Simulation summary

formula  case  method  remark  result
α-cristobalite SiO2(101) with 4.9 Q³ silanols/nm²  N atom (in C12H34N4Zr; bonded to 2 C and Zr; one of 2 alike) of reacted Zr(NEtMe)4 (turned into C12H34N4Zr (with H2 from the slab, on O)), 0.61 nm⁻² coverage  r2SCAN+rVV10  other products may be lower  shortest bond length N-C 1.45 Å; longest bond length N-C 1.46 Å; bond length N-Zr 2.04 Å; height above the adsorbate-free surface's top heavy atom 2.7 Å
amorphous-phase InGaZnO4  H atom (of a hydroxyl; nearest O at 0.978 and 2.25 Å; its O has Ga at 1.93 Å (which has 4 O), Ga at 1.95 Å (5 O)) at interstitial H (charge +1; as a hydroxyl; nearest metals Ga at 2.4 Å, Ga at 2.5 Å, Zn at 2.7 Å, Ga at 3.0 Å and Ga at 3.1 Å)  LAK on r2SCAN geometries  such values missed their lab check, which had only other elements; a learned potential made the glass  quadrupole coupling C_Q of ²H 0.260 MHz; field-gradient asymmetry η 0.09
polar orthorhombic (Pca21) ZrO2  (111) film at -3% biaxial strain  r2SCAN+rVV10  -  density 6.254 g/cm³; effective polar phonon frequency 323 cm-1
homogeneous gas-phase protolytic reaction between HfI4 and HCl producing HfClI3 and HI  -  ωB97M-V//ωB97X-D3(BJ)  -  Eckart tunneling factor at the highest transition state (100 °C) 1.2; Eckart tunneling factor at the highest transition state (200 °C) 1.1; Eckart tunneling factor at the highest transition state (300 °C) 1.1; Eckart tunneling factor at the highest transition state (400 °C) 1